DFT-r2SCAN gives YbMnSi [#62] a shortest Mn–Si bond length of 2.56 angstrom and a shortest Yb–Si bond length of 2.98 angstrom.
DFT-r2SCAN gives Cu7Au3Al4 [#12] a Cu–Cu nearest-neighbor distance of 2.44 angstrom, a shortest Cu–Al bond length of 2.47 angstrom, a shortest Cu–Au bond length of 2.61 angstrom and a shortest Au–Al bond length of 2.69 angstrom.
DFT-r2SCAN predicts that SrMgAg2Au4 [#166] has a shortest Mg–Au bond length of 2.66 angstrom, a shortest Ag–Au bond length of 2.79 angstrom and a shortest Sr–Au bond length of 3.21 angstrom.
DFT-r2SCAN gives MnCu4Sn [F-43m] a Cu–Cu nearest-neighbor distance of 2.44 angstrom, a shortest Cu–Sn bond length of 2.87 angstrom and a shortest Mn–Cu bond length of 2.87 angstrom.